First-principles data

Q: What does r2SCAN meta-GGA give for HfZrO [P2$_{1}$/c]?
A: The permittivity at 633 nm (ε1) is 6.7 and the permittivity at 633 nm (ε2) is 16.

Task: estimate the r2SCAN meta-GGA result for YPt$_{4}$Cu [F-43m].
Answer: permittivity at 633 nm (ε1) 1.4 and permittivity at 633 nm (ε2) 23

Task: estimate the r2SCAN meta-GGA result for MgCu5Ge2 [P4/mmm].
Answer: permittivity at 633 nm (ε1) 2.6 and permittivity at 633 nm (ε2) 24

Q: What does r2SCAN meta-GGA give for W$_{2}$RhIr [Pmmm]?
A: The permittivity at 633 nm (ε1) is 7.5 and the permittivity at 633 nm (ε2) is 35.

Task: estimate the r2SCAN meta-GGA result for LaY5Ag6 [Cmmm].
Answer: permittivity at 633 nm (ε1) -4.1 and permittivity at 633 nm (ε2) 7.6

Task: estimate the r2SCAN+rVV10 result for Nb$_{3}$InBi$_{5}$ [P6/mmm].
Answer: permittivity at 633 nm (ε1) 5.3 and permittivity at 633 nm (ε2) 18

Q: What does r2SCAN meta-GGA give for Mg$_{2}$Ir$_{5}$B$_{2}$As [P4/mbm]?
A: The permittivity at 633 nm (ε1) is 6.1 and the permittivity at 633 nm (ε2) is 18.

Q: What does r2SCAN meta-GGA give for Y3IrAu2In3 [P-62m]?
A: The permittivity at 633 nm (ε1) is 6.7 and the permittivity at 633 nm (ε2) is 18.